Compound & Symmetry & Case & Functional & Remark & Result \\
\hline
single Ru-for-Al substitution in the terminating Al plane of NiAl(100) & - & - & BEEF-vdW on rescaled rev-vdW-DF2 geometries & the same calculation in rev-vdW-DF2 missed its lab check on pure metals & E$_{seg}$ (vs. equivalent site 5.7 Å deep, negative when this site is preferred) -1.31 eV \\
single Ta_N substitution in the top atomic plane of the N-terminated (10-11) surface of ε-TaN & - & Ta moves off-site on relaxation & BEEF-vdW on rescaled rev-vdW-DF2 geometries & the same calculation in rev-vdW-DF2 missed its lab check on pure metals; reference state: metastable, as a structure with a displaced host atom lies over 1 eV lower & E$_{seg}$ (vs. equivalent site 4.8 Å deep, negative when this site is preferred) -6.08 eV \\
ZnS & F-43m & Sc_Zn at the (111) intrinsic stacking fault, defect charge of +1 & r2SCAN & not checked against measurements & dopant segregation energy at the site closest to the fault plane, taken from the side of the polar fault with the lower dopant energy, negative values meaning segregation is favored -0.051 eV \\